Simulation summary

Task: estimate the DFT (r2SCAN) result for H2In2O2SSe (Pm).
Answer: maximum zone-centre phonon frequency ω_max of the modelled cell 3538 1/cm and E_mix (ref. InHOSe and InHOS, both P21/m) 4.931 meV/atom

Task: estimate the PET-OMat-S (machine-learned potential) result for MgSe (Pmmn).
Answer: average lattice thermal conductivity at 300 K 5.267 W/m-K and lattice thermal conductivity (κ_xx + κ_yy + κ_zz)/3 at 300 K with one isotope per element 5.461 W/m-K

Q: What does BEEF-vdW give for BiGaO2S (P4mm)?
A: The bulk modulus is 90 GPa.

Task: estimate the hybrid DFT (HSE06) result for Ba2Br3H3O3Sr (R3).
Answer: calculated minimum direct band gap 5.518 eV

Q: What does PET-OMat-S (machine-learned potential) give for CaSeTeY (R3m)?
A: The bulk modulus is 52 GPa.

Task: estimate the DFT (LDA) result for ZrPd2In (P63/mmc).
Answer: average DOS within approximately ±0.2 eV of the Fermi level 0.644 states/eV per atom

Task: estimate the HSE06+D3 result for Br2ClY (C2/m) (biaxial ε_∥ = +0.75%, (001) plane).
Answer: calculated electronic band gap 5.33 eV

Q: What does DFT (r2SCAN) give for Cs5CuO2Te (P4/mmm) (P = 1 GPa) (remark: without LO-TO splitting)?
A: The highest optical phonon frequency at Γ is 627 1/cm.

Q: What does PET-OMat-S (machine-learned potential) give for ordered PbSe0.75S1.25 (Cm)?
A: The heat of formation is 0.01 eV/atom.

Q: What does DFT (r2SCAN) give for InSn2Y (P4/mmm)?
A: The heat of formation is -0.47 eV/atom.

Task: estimate the DFT-PBEsol result for Al2Ga3In2Sb7 (R3m).
Answer: lowest zone-center optical phonon frequency (negative if imaginary) 23.33 1/cm, average lattice thermal conductivity at 300 K 8.861 W/m-K, lattice thermal conductivity perpendicular to the c axis at 300 K 10.08 W/m-K, lattice thermal conductivity κ_L along c at 300 K 6.427 W/m-K and lattice thermal conductivity (κ_xx + κ_yy + κ_zz)/3 at 300 K with one isotope per element 8.961 W/m-K

Task: estimate the DFT (r2SCAN) result for AlIn2N3Ti6 (C2/m).
Answer: heat of formation -1.19 eV/atom

Q: What does DFT-PBEsol give for MgSe3Ti (R-3)?
A: The bulk modulus is 65 GPa.

Q: What does PBEsol+DMFT give for ScTiInAl (I4/mmm)?
A: The long-time d-shell moment in the paramagnet (maximum over sites) is 0.847 μ_B, the max. instantaneous d moment is 1.791 μ_B and the mass enhancement m*/m is 1.843.

Q: What does DFT (r2SCAN) give for Cu3InSb2 (I4/mmm) (remark: without LO-TO splitting)?
A: The highest optical phonon frequency at Γ is 208 1/cm.

Task: estimate the DFT-PBEsol result for Heusler alloy GeRu2Ti.
Answer: average DOS within approximately ±0.2 eV of the Fermi level 0.045 states/eV per atom